Simulation summary

* otherwise H-covered Si(001)-2×1, reaction CH3* + H* → CH4(g) (recombinative desorption) at the two atoms of one dimer (Si-CH3 and Ge-H), 2.36 nm² cell: transition-state theory on ωB97M-V//r2SCAN+rVV10 (remark: r2SCAN+rVV10 missed its lab check on barriers; a higher saddle may lie on the way; other bonds change too; the surface rearranged as it relaxed) log10(k/s⁻¹) at 400 °C -7.6, log10(k/s⁻¹) at 600 °C -2.7, log10(k/s⁻¹) at 800 °C 0.3, log10(k/s⁻¹) at 1000 °C 2.4
* Pt(111) with 3.7 Cl per nm² on its terrace, etch step *PtCl3 + *Cl → PtCl4(g) (the Pt is an adatom, and takes Cl from the terrace), 1.07 nm² cell: transition-state theory on RPBE//r2SCAN+rVV10 (remark: not checked against measurements; a higher saddle may lie on the way; its electronic state is in doubt; the products lie above the transition state) log10(k/s⁻¹) for barrier crossing at 25 °C 4.7, log10(k/s⁻¹) for barrier crossing at 250 °C 8.1, log10(k/s⁻¹) for barrier crossing at 600 °C 10.0
* clean Si(001)-(2×1) under +1.5% biaxial strain, reaction Ge2H6(g) → GeH3* + GeH3* (dissociative adsorption; the two halves go to facing atoms of two dimer rows) at whichever two nearby dimer atoms give the lowest path (bare Si and bare Si), surface supercell of 2.44 nm²: transition-state theory on HSE06-D3(BJ)//r2SCAN+rVV10 (remark: r2SCAN+rVV10 missed its lab check on barriers; a barrierless path may exist; a spin crossing wasn't calculated; the path was followed in a higher electronic state) log10[k(800 °C)/s⁻¹], starting from the adsorbed state 10.8, log10[k(1000 °C)/s⁻¹], starting from the adsorbed state 11.1
* α-cristobalite SiO2(101) with 4.9 single silanols per nm², etch step (*O)3Si(OH) + HF(g) + H2O(g) → (*O)2SiF(OH) + *OH + H2O(g) (HF breaking the Si-O back bond, with H2O as the proton's relay), 1.63 nm² cell: transition-state theory on ωB97M-V//r2SCAN+rVV10 with a CCSD(T) cluster correction (remark: r2SCAN+rVV10 missed its lab check on barriers; the products lie above the transition state) log10 of the kinetic constant in s⁻¹ for the adsorbed molecule passing over the barrier at 25 °C -9.1, log10 of the kinetic constant in s⁻¹ for the adsorbed molecule passing over the barrier at 250 °C -0.3, log10 of the kinetic constant in s⁻¹ for the adsorbed molecule passing over the barrier at 600 °C 4.3
* uncovered W(110) surface, reaction Cl* + H* → HCl (ligand's removal by adsorbed hydrogen; following HCl → Cl* + H*), surface supercell of 1.13 nm²: transition-state theory on r2SCAN+rVV10 (remark: not checked against measurements; the products lie above the transition state) log10(k/s⁻¹) at 100 °C -20.9, log10(k/s⁻¹) at 200 °C -13.3, log10(k/s⁻¹) at 300 °C -8.4, log10(k/s⁻¹) at 400 °C -4.9
* m-ZrO2(-111) surface hydroxylated with 4.5 bridge-bonded OH per nm², reaction O-H* + Ti(NMe2)4 → O-Ti(NMe2)3* + HNMe2 (first ligand exchange), surface supercell of 1.33 nm²: transition-state theory on HSE06-D3(BJ)//r2SCAN+rVV10 (remark: r2SCAN+rVV10 missed its lab check on barriers) log10[k(100 °C)/s⁻¹], starting from the adsorbed state 10.9, log10[k(200 °C)/s⁻¹], starting from the adsorbed state 11.3, log10[k(300 °C)/s⁻¹], starting from the adsorbed state 11.6, log10[k(400 °C)/s⁻¹], starting from the adsorbed state 11.7
* clean Si(001)-(2×1) under −3.0% biaxial strain, reaction Sn (adatom) + Si (top layer) → Sn (top layer) + Si (adatom) (an adatom's exchange into the top layer), surface supercell of 2.22 nm²: transition-state theory on RPBE//r2SCAN+rVV10 (remark: not checked against measurements) log10(k/s⁻¹) at 400 °C 1.5, log10(k/s⁻¹) at 600 °C 4.1, log10(k/s⁻¹) at 800 °C 5.7, log10(k/s⁻¹) at 1000 °C 6.8
* β-Si3N4(0001) with 6.0 NH2 and 6.0 NH per nm², reaction N-H* + ZrCp(NMe2)3 → N-Zr(C5H5)(NMe2)2* + HNMe2 (first ligand exchange), 1.50 nm² cell: transition-state theory on rev-vdW-DF2//r2SCAN+rVV10 (remark: r2SCAN+rVV10 missed its lab check on barriers) log10[k(100 °C)/s⁻¹], starting from the adsorbed state -2.0, log10[k(200 °C)/s⁻¹], starting from the adsorbed state 1.1, log10[k(300 °C)/s⁻¹], starting from the adsorbed state 3.1, log10[k(400 °C)/s⁻¹], starting from the adsorbed state 4.5
* Mo(110) with 5.4 Cl per nm² on its terrace, etch step *MoOCl3 + *Cl → MoOCl4(g) (the Mo is an adatom, and takes Cl from the terrace), 1.12 nm² cell: transition-state theory on rev-vdW-DF2//r2SCAN+rVV10 (remark: not checked against measurements; its electronic state is in doubt; the products lie above the transition state; the saddle may be that of another motion) log10(k/s⁻¹) for barrier crossing at 25 °C -1.7, log10(k/s⁻¹) for barrier crossing at 250 °C 4.4, log10(k/s⁻¹) for barrier crossing at 600 °C 7.6
* clean Si(001)-(2×1) under +3.0% biaxial strain, reaction As (second layer) + Si (top layer) → As (top layer) + Si (second layer) (direct exchange between the top two layers; the two bonded atoms swap places directly, with no adatom or vacancy to help), surface supercell of 2.51 nm²: transition-state theory on r2SCAN+rVV10 (remark: not checked against measurements; a bare dimer is flat rather than buckled in some state; a higher saddle may lie on the way; a structure isn't fully relaxed; its electronic state is in doubt; on this stretched face a flat dimer may be lower) log10(k/s⁻¹) at 400 °C 3.6, log10(k/s⁻¹) at 600 °C 5.8, log10(k/s⁻¹) at 800 °C 7.2, log10(k/s⁻¹) at 1000 °C 8.1
* Ge(001)-2×1:H (otherwise fully H-covered) at −3.0% in-plane strain, reaction Cl* + H* → HCl(g) (recombinative desorption) with one atom from each of two neighbouring top atoms that aren't dimerised (GeH-Cl and GeH-H), surface supercell of 2.41 nm²: transition-state theory on HSE06-D3(BJ)//r2SCAN+rVV10 (remark: r2SCAN+rVV10 missed its lab check on barriers; a lower path may exist) log10(k/s⁻¹) at 300 °C -3.4, log10(k/s⁻¹) at 400 °C -0.9, log10(k/s⁻¹) at 500 °C 0.9
* OH-covered a-InGaZnO4 with 6.9 OH nm⁻², reaction O-H* + Hf(NMe2)4 → O-Hf(NMe2)3* + HNMe2 (first ligand exchange), surface supercell of 1.16 nm²: transition-state theory on rev-vdW-DF2//r2SCAN+rVV10 (remark: r2SCAN+rVV10 missed its lab check on barriers; a barrierless path may exist; a higher saddle may lie on the way; a lower path may exist; a more strongly bound state lies off this path; one patch of a glass that a learned potential made) log10[k(100 °C)/s⁻¹], starting from the adsorbed state 8.3, log10[k(200 °C)/s⁻¹], starting from the adsorbed state 9.2, log10[k(300 °C)/s⁻¹], starting from the adsorbed state 9.8, log10[k(400 °C)/s⁻¹], starting from the adsorbed state 10.2
* clean Si0.75Ge0.25(001)-(2×1) surface, pseudomorphically strained to Si (−1.0% strain), reaction SiH2Cl2(g) → SiHCl2* + H* (dissociative adsorption; SiHCl2 goes to the Ge atom and H to the Si atom) at the two atoms of one dimer (bare Si and bare Ge), surface supercell of 2.36 nm²: transition-state theory on r2SCAN+rVV10 (remark: this method missed its lab check on barriers; one random arrangement of the alloy) log10[k(800 °C)/s⁻¹], starting from the adsorbed state 10.2, log10[k(1000 °C)/s⁻¹], starting from the adsorbed state 10.5
* hydroxylated m-HfO2(-111) (2.3 terminal OH nm⁻², 2.3 bridging OH nm⁻²), reaction O-H* + RuCp2 → O-Ru(C5H5)* + CpH (first ligand exchange), surface supercell of 1.31 nm²: transition-state theory on HSE06-D3(BJ)//r2SCAN+rVV10 (remark: r2SCAN+rVV10 missed its lab check on barriers; the products lie above the transition state; the reference surface relaxed to a lower form) log10[k(100 °C)/s⁻¹], starting from the adsorbed state -15.1, log10[k(200 °C)/s⁻¹], starting from the adsorbed state -9.3, log10[k(300 °C)/s⁻¹], starting from the adsorbed state -5.4, log10[k(400 °C)/s⁻¹], starting from the adsorbed state -2.8
* uncovered Ru(0001) surface, reaction MoCl4* → MoCl3* + Cl* (further dissociation; following MoCl5 → MoCl4* + Cl*; the grafted Mo is bonded to one Ru of the surface), surface supercell of 1.01 nm²: transition-state theory on r2SCAN+rVV10 (remark: not checked against measurements) log10(k/s⁻¹) at 100 °C 9.7, log10(k/s⁻¹) at 200 °C 10.4, log10(k/s⁻¹) at 300 °C 10.8, log10(k/s⁻¹) at 400 °C 11.1
* GaN(10-10), with one OH on each top Ga and one H on each top N, etch step *Ga + *NH + HCl(g) + H2O(g) → *Ga-Cl + *NH-H + H2O(g) (HCl splitting its H-Cl bond over Ga and NH, with H2O as the proton's relay), 0.99 nm² cell: transition-state theory on HSE06-D3(BJ)//r2SCAN+rVV10 (remark: not checked against measurements; the products lie above the transition state) log base 10 of the per-second reaction rate constant of the adsorbed species at 25 °C -18.4, log base 10 of the per-second reaction rate constant of the adsorbed species at 250 °C -5.8, log base 10 of the per-second reaction rate constant of the adsorbed species at 600 °C 0.7